Formula; System; Theory; Remark; avg. NN bond length at the Sb atom [angstrom]; Length of the shortest bond to antimony [angstrom]; Maximum nearest-neighbour distance of Sb [angstrom]; Sb off-centering distance [angstrom]; Average first-nearest-neighbor (1NN) distance at the host site prior to substitution [angstrom]
rutile GeO2 (P42/mnm) doped with Sb on 4.17% of the Ge sites (1.5×10²¹ cm⁻³); periodic array of neutral dopants, at the undoped r2SCAN lattice, site symmetry mmm; r²SCAN; not checked against measurements; 1.964; 1.962; 1.967; 0.00; 1.888